According to HISS, trigonal In₄NP₃(11-20) (space group P3m1) (film 8.0 angstroms in thickness) has a calculated energy gap of 1.90 eV.
According to r²SCAN, the (110) surface of BaCa4Te5 (space group C2/m) (8.6 Å film) has a calculated energy gap of 2.13 eV.
At the r²SCAN level, Mg4NiCu2 (space group R-3m) shows a calculated energy gap of 0.00 eV.
At the HSE level, monoclinic Pd₂Ni₃ (space group Pm) shows a calculated energy gap of 0.00 eV.